Simulation summary

[MACE-MPA-0+D3(BJ) (machine-learned potential)] MgAgPO4 [Cmcm]: lowest optical phonon at the zone centre (negative if imaginary) = 62.54 cm⁻¹
[DFT (PBEsol)] matlockite (PbFCl) [P4/nmm], -3% biaxial strain in the (100) plane, other dimensions held: energy relative to the unstrained cell = 15.46 meV/atom, mean in-plane stress, positive in tension = -4.512 GPa